Calculated properties

Q: What does r2SCAN give for As_Si in β-Si₃N₄ (charge state -3) (remark: such values missed their lab check)?
A: The initial-state N 1s BE shift vs. pristine bulk (one atom at 1.6 Å from the defect center, lower-valued of 2 distinct environments there) is -1.98 eV, the initial-state N 1s core-level binding energy shift relative to the pristine crystal for an atom 1.6 Å from the defect center (higher value of 2 inequivalent site types at that distance) is -1.80 eV, the initial-state chemical shift of the nitrogen 1s binding energy for one atom 2.3 Å from the centre of the defect, referenced to the perfect lattice is -3.78 eV, the initial-state chemical shift of the nitrogen 1s binding energy for one atom 2.8 Å from the centre of the defect, referenced to the perfect lattice is -3.84 eV, the initial-state chemical shift of the nitrogen 1s binding energy for one atom 3.0 Å from the centre of the defect, referenced to the perfect lattice is -1.41 eV and the initial-state chemical shift of the nitrogen 1s binding energy for one atom 3.1 Å from the centre of the defect, referenced to the perfect lattice is -1.50 eV.